First-principles data

| Crystal | Space group | Case | Theory | Remark | Result |
|---|---|---|---|---|---|
| P on Ti's site in amorphous Ti38B25N37 | - | mean over sites | DFT-r2SCAN | not checked against measurements; a learned potential made the glass | substitution energy (against bulk P and bulk Ti) 3.68 eV |
| HZO | Pc | lanthanum–aluminum complex (La$_{Hf}$–Al$_{Zr}$), polar orthorhombic phase, Hf and Zr in alternate (001) planes, charge -1, spin 1/2, about C1 symmetry, nucleus: O with 1 O at 2.11 Å, 1 Zr at 2.12 Å and 2 Hf at 2.13 to 2.17 Å, 2.11 Å from the atom with the most spin | PBEsol on HSE06 geometries | this charge is never the stable one | isotropic ¹⁷O hyperfine coupling a -47.6 MHz; axial ¹⁷O hyperfine coupling b (A∥ = a + 2b) -66.2 MHz; quadrupole coupling eQVzz/h of ¹⁷O -5.48 MHz; net spin on the atom (in its Voronoi cell) 0.412 electrons |
| Cu | Fm-3m | ordered alloy with Pb on 1 of 16 Cu sites, neutral Cu15Pb cell of symmetry Im-3m, in tension along [110], other stresses relaxed | DFT-r2SCAN | - | transverse strain (along [001], at 1% tensile strain) -0.9 %; transverse strain (along [001], at 2.5% tensile strain) -2.2 %; transverse strain (along [001], at 5% tensile strain) -4.6 %; transverse strain (along [001], at 6.2% tensile strain) -6.0 %; transverse strain (along [001], at 6.8% tensile strain) -6.6 %; transverse strain (along [001], at 7.5% tensile strain) -7.4 % |
| NbOI$_2$-type phase of monolayer NbOI$_2$ | - | at +1% biaxial strain, relaxed from a polar start | HSE06 on r²SCAN+rVV10 geometries | not checked against measurements | theoretical band gap 1.85 eV |
| gaseous Ir(OOH)F5 | - | - | r²SCAN-D4//ωB97X-D3(BJ) | spin-contaminated; strong spin-orbit coupling is left out | energy of the quartet relative to the doublet 20.4 kJ/mol |
| reaction Ni(EtCp)2* → Ni(cyclo[C(CHCH3)CHCHCHCH])(EtCp)* + H* on Al/Ni-terminated NiAl(110) precovered with 1.8 CH3CH(CH2)CH3 per nm² | - | 1.64 nm² cell | r²SCAN+rVV10//rev-vdW-DF2 | the same calculation in rev-vdW-DF2 missed its lab check on clean surfaces' barriers; any barrier to entering the layer is left out | energy of the transition state relative to the gas-phase reactant 0.12 eV |
| hexagonal Ta$_2$AlC | P6$_3$/mmc | F at a vacancy trap on the C sublattice, F next to 3 Ta and 3 Al, including the vacancy's formation, F taken from F2 gas, removed C referred to the pure element | r²SCAN+rVV10 on rescaled r²SCAN geometries | not checked against measurements; a site further from the vacancy may bind it more | solution energy (without zero-point energy) 0.62 eV; solution energy (with zero-point energy from r2SCAN) 0.66 eV |
| a 3-atom Ta cluster on bare wurtzite ZnO(10-10) | - | lowest form found, including any reaction with the surface | r²SCAN+rVV10 | may include a change of the surface itself; an atom lies within the surface; it reacts with the surface, and a lower structure may well be missing | net Bader charge on the cluster 8.41 e |
| tetragonal hafnium silicate | I4$_1$/amd | nitrogen–aluminum complex (N$_{O}$–Al$_{Si}$), charge +1, spin 1/2, about C1 symmetry, nucleus: Al with 3 O at 1.69 to 1.71 Å and 1 N at 1.94 Å, part of the defect, 1.94 Å from the atom with the most spin | PBEsol on HSE06 geometries | this charge is never the stable one | quadrupole coupling eQVzz/h of ²⁷Al 12.7 MHz; net spin on the atom (in its Voronoi cell) 0.002 electrons |
| non-crystalline In–Ga–Zn oxide with [In]:[Ga]:[Zn] = 5:1:6 | - | Zn atom (bonded to 4 O; 3.79 Å from the defect) at an O vacancy holding one H (charge -1; as H on metal; the missing O was bonded to 1 In, 1 Ga and 2 Zn; nearest metals Ga at 1.5 Å, Zn at 1.9 Å, In at 2.0 Å, Zn at 2.7 Å and Zn at 2.8 Å) | LAK on r²SCAN geometries | such values missed their lab check; a learned potential made the glass; it may ionize in a larger cell; metals trap two of the electrons, and in HSE06 such forms are almost never as stable as charge +1 | quadrupole coupling C_Q of ⁶⁷Zn 20.1 MHz |
| amorphous Ga-Zn mixed oxide with a molar Ga-to-Zn ratio of 2:1 | - | Ga atom (bonded to 4 O; 3.75 Å from the defect) at an O vacancy with one H 2.2 Å away (charge -1; as H on metal; the missing O was bonded to 2 Ga and 1 Zn; the metals nearest to the vacant site are Ga at 1.2 Å, Zn at 1.9 Å, Ga at 2.4 Å, Ga at 2.7 Å and Zn at 3.1 Å) | HSE06 on r²SCAN geometries | such values missed their lab check; a learned potential made the glass; metals trap two of the electrons | quadrupole coupling C_Q of ⁷¹Ga 10.9 MHz |
| acid dissociation [Hf(C$_6$H$_4$O$_2$)$_2$(H$_2$O)$_3$] ⇌ [Hf(C$_6$H$_4$O$_2$)$_2$(OH)(H$_2$O)$_2$]⁻ + H⁺ in water | - | ligand, in any protonation state: catecholate | PBE0-D3(BJ)/SMD//B3LYP-D4 with no outer waters and a literature proton hydration energy | the same calculation in ωB97M-V/SMD missed its lab check; the method's mean absolute error on like measurements is 4.1 log units | pKa at 25 °C 4.5 |
| amorphous In-Ga mixed oxide with a molar In-to-Ga ratio of 1:1 | - | Ga atom (with a share of the trapped electrons; neighbours O at 1.93, 1.96 and 2.00 Å; nearest metal In at 2.80 Å; 1.57 Å from the defect) at an O vacancy (charge 0; the missing O was bonded to 3 In and 1 Ga; nearest metals Ga at 1.6 Å, In at 2.1 Å, In at 2.6 Å, In at 2.6 Å and Ga at 3.6 Å) | HSE06 ΔSCF on r²SCAN geometries | not checked against measurements; a learned potential made the glass | core-level Ga 2p binding-energy shift (relative to its element's mean in the defect-free film) -0.11 eV |
| amorphous In-Ga mixed oxide with a molar In-to-Ga ratio of 2:1 | - | O atom (bonded to 4 In; to 3 In and 1 Ga without the defect; 2.64 Å from the defect) at an O vacancy (charge +2; the missing O was bonded to 4 In; nearest metals In at 2.2 Å, In at 2.3 Å, In at 2.3 Å, In at 2.5 Å and In at 3.6 Å) | DFT-r2SCAN | not checked against measurements; a learned potential made the glass; without the cell's charged background, about 0.2 eV higher per unit of positive charge; with the core hole its sign may differ | initial-state O 1s binding-energy shift (relative to its element's mean in the defect-free film) 0.17 eV; initial-state O 1s binding-energy shift (relative to the same atom without the defect) 0.25 eV |
| interstitial H near the Al$_2$O$_3$/As-terminated GaAs(001) interface | - | 8.8 Å into the GaAs from interface 1, the upper As-terminated (001) face of GaAs against Al2O3, bonded to 1 As + 1 Ga at charge +1, bonded to 1 Ga at charge -1 | HISS | one site in one model; shallow levels aren't counted | stable charge with the Fermi level at the VBM of GaAs 1 e; stable charge with the Fermi level at the CBM of GaAs -1 e |
| N in place of one Sc atom in the top plane of the Sc-terminated ScSi(010) surface | - | axes c < a < b, N relaxes off the site | r²SCAN+rVV10 on rescaled rev-vdW-DF2 geometries | the same calculation in rev-vdW-DF2 missed its lab check on pure metals; metastable, as the impurity lies lower away from the site; reference state: run without spin, though it may be magnetic; reference state: metastable, as the impurity lies lower away from the site | segregation energy (from the like site 4.8 Å deep, negative if this site is favored) -1.42 eV |
| monoclinic hafnia | - | lithium–strontium complex (Li$_{i}$–Sr$_{Hf}$), charge -1 | DFT-r2SCAN | such values missed their lab check | initial-state O 1s binding-energy shift from the perfect crystal (one atom 0.5 Å from the defect's centre) -0.50 eV; initial-state O 1s binding-energy shift from the perfect crystal (one atom 2.5 Å from the defect's centre) -0.46 eV; initial-state O 1s binding-energy shift from the perfect crystal (one atom 2.6 Å from the defect's centre) -0.09 eV; initial-state O 1s binding-energy shift from the perfect crystal (one atom 2.8 Å from the defect's centre) -0.44 eV; initial-state O 1s binding-energy shift from the perfect crystal (one atom 3.0 Å from the defect's centre, the lower in value of 2 sorts there) -0.64 eV; initial-state O 1s binding-energy shift from the perfect crystal (one atom 3.0 Å from the defect's centre, the higher in value of 2 sorts there) 0.03 eV |
| nucleophilic cleavage of the Si–O bond of SiF$_3$–OTi(OH)$_3$, a molecular model of titanium silicate, by the F⁻ ion in water | - | 3 further explicit waters, etchant at 1 mol/L, associative path | PBE0-D3(BJ)/SMD//B3LYP-D4 | this method missed its lab check; the change with temperature is unreliable; the metal has fewer neighbors than in many solids, so may react far more easily than its film; the metal may hold too few waters; forms with a further bridge, which can be much lower, were left out | log10 of the Eyring rate per bond in s⁻¹ (80 °C, 1 mol/L of etchant) 2.9 |
| Al vacancy near the pseudomorphic Al$_{0.25}$Ga$_{0.75}$N/GaN(0001) interface | - | 1.0 Å into the Al0.25Ga0.75N from interface 2, the N face, (000-1), of GaN against Al0.25Ga0.75N, at a site bonded to 4 N | TASK | one site in one model; the defect moves or rebonds away from this site; the same calculation in HSE06 missed its lab check | effective correlation energy U (charge +3) 1.38 eV |
| glassy InGaZnO$_4$ | - | O atom (bonded to 2 In and 1 Ga; 3.98 Å from the defect) at interstitial H (charge +1; as a hydroxyl; nearest metals In at 2.5 Å, Zn at 2.5 Å, Zn at 2.5 Å, Ga at 2.8 Å and Zn at 3.1 Å) | DFT-r2SCAN | such values missed their lab check; a learned potential made the glass | quadrupole coupling C_Q of ¹⁷O 4.62 MHz; field-gradient asymmetry η 0.57 |
| the reaction Rh(CH2CHCH2)3* → Rh(CH2CHCH2)2(CH2CHCH)* + H* on Rh(100) | - | - | RPBE//rev-vdW-DF2 | a bond is so stretched that an adsorbate may be little more than its pieces; it probably has a faster way to split | activation barrier from the adsorbed reactant 0.27 eV |
| Ti2CN | I41/amd | Zr migration by the vacancy mechanism, an ordered alloy, on Ti's site, paired with a vacancy of Ti | RPBE on r²SCAN geometries | the same calculation in r2SCAN missed its lab check | activation energy of diffusion at a fixed vacancy concentration 4.22 eV |
| short-circuited IrO$_2$(101)/P4mm-PbZr$_{0.5}$Ti$_{0.5}$O$_3$(001)/IrO$_2$(101) heterostructure with O-terminated IrO$_2$ at both interfaces | - | 11 cation planes thick, ending in PbO, ordered alloy, rutile IrO2 strained to fit the film, single domain | RPBE on r²SCAN+rVV10 geometries | the same calculation in HSE06 missed its lab check; the electrode is strained by up to 5.9%; an interface reacted | electron barrier (interface that the polarization points away from) 1.50 eV; electron barrier (interface that the polarization points toward) 1.05 eV; hole barrier (interface that the polarization points away from) 0.99 eV; hole barrier (interface that the polarization points toward) 1.44 eV |
| N_O with added F near the a-SiO$_2$/a-InGaZnO$_4$ interface | - | 1.3 Å into the amorphous InGaZnO4 from interface 1 | DFT-HSE06 | one site in one model; its depth differs with its charge; this method missed its lab check | isotropic N-14 hyperfine coupling of the atom with the most spin (charge state +5) 130.2 MHz |
| cubic purple plague | Fm-3m | S at a vacancy trap on the Al sublattice, S next to 4 Au and 6 Al, including the vacancy's formation, S taken from H2S with release of H2, removed Al referred to the pure element | DFT-r2SCAN | not checked against measurements | solution energy (without zero-point energy) 1.83 eV; solution energy (with zero-point energy) 1.73 eV |
| W2C | P-31m | Au migration by the vacancy mechanism, on W's site, paired with a vacancy of W | PBEsol on r²SCAN geometries | not checked against measurements | solute-vacancy binding energy (positive if they attract) 0.55 eV |
| Si(111) with adsorbed H covering the rest of the surface | - | band of the umbrella of SiH3 bonded to Si (one mode per cell) at the reacting site after the step Si2H6(g) → Si2H5* + H* (at two neighbouring top atoms (bare Si and bare Si)), 1.2 nm² cell | rev-vdW-DF2 | the product may have lower forms | harmonic wavenumber 839 cm-1 |
| Ba- and W-codoped o-ZrO$_2$ (Pca2₁), Ba at 6.25% and W at 6.25% of the cation sublattice | - | stress-free, one quasi-random Zr28Ba2W2O64 cell, lowest unconstrained path found for polarization reversal in 32 formula units | DFT-PBEsol | not checked against measurements; its saddle is one of uniform reversal | switching barrier 2.5 meV per formula unit |
| interstitial O atom beneath the Ru(0001) surface | - | the most weakly bound atom of an adsorbed layer of 15.7 O atoms/nm² (9 per cell), with the others left on the surface, most stable site 2.15 to 4.3 Å deep | rev-vdW-DF2 | - | vibrational frequency of O in the fixed host (lowest of three modes) 600 cm⁻¹; vibrational frequency of O in the fixed host (middle of three modes) 616 cm⁻¹; vibrational frequency of O in the fixed host (highest of three modes) 732 cm⁻¹ |
| transition state for the gas-phase ligand-exchange reaction WO2Cl2 + SiH(CH3)3 → WH(O)2Cl + SiCl(CH3)3 | - | singlet-state reaction | ωB97X-D3(BJ) | - | W-Cl distance (breaking bond) 2.46 Å; W-Cl Mayer bond order (breaking bond) 0.61; Si-H distance (breaking bond) 1.75 Å; Si-H Mayer bond order (breaking bond) 0.37; W-H distance (forming bond) 1.77 Å; W-H Mayer bond order (forming bond) 0.52 |
| H$_2$* → 2 H* on silicon-terminated Mo$_3$Si(110) precovered with 8.9 silicon atoms per square nanometre | - | 1.35 nm² cell | RPBE//rev-vdW-DF2 | DFT didn't follow the whole path; it binds differently on the clean surface | energy of the transition state less that on the clean surface, both relative to the gas 0.46 eV |
| amorphous In-Zn mixed oxide with a molar In-to-Zn ratio of 2:1 | - | In atom (bonded to 5 O; to 6 O without the defect; 2.55 Å from the defect) at an O vacancy holding one H (charge -1; as H on metal; the missing O was bonded to 3 In and 1 Zn; nearest metals In at 1.9 Å, In at 2.1 Å, In at 2.6 Å, Zn at 2.7 Å and In at 2.9 Å) | HSE06 on r²SCAN geometries | such values missed their lab check, which had only other elements; a learned potential made the glass; it may ionize in a larger cell; metals trap two of the electrons, and in HSE06 such forms are almost never as stable as charge +1 | quadrupole coupling C_Q of ¹¹⁵In -219 MHz |